r2SCAN run on Si diffusion along the fcc Ir Σ3[1-10](112) STGB (remark: this method missed its lab check) finished: migration energy of the substitutional silicon–iridium vacancy complex along [1-10] = 1.34 eV, migration energy of the substitutional silicon–iridium vacancy complex along [11-1] = 1.48 eV, silicon interstitial or interstitialcy migration barrier in the [1-10] direction = 1.68 eV